Calculated properties

| compound | symmetry | system | theory | remark | result |
|---|---|---|---|---|---|
| Y4As2PSb | Cmmm | - | GGA-PBEsol | - | atomic volume 24.4 Å^3/atom |
| As1 Sc1 Se1 | I4/mmm | neutral missing Sc atom, 30-atom cell, from the pure elements | LDA | doubtful: it includes the strain energy of another functional's geometry | formation enthalpy 5.53 eV |
| Co1 Ir1 Si1 Ti1 | F-43m | substitutional Mg on the Ti site, 25% Mg | PBEsol+DMFT | not the ground state | largest screened d-shell local moment in the paramagnetic phase 0.972 μB; max. instantaneous d moment 1.551 μB |
| (11-20)-oriented As2 Cu2 U1 surface | P-3m1 | 4.0 Å film | HSE | doubtful | theoretical bandgap energy 0.69 eV |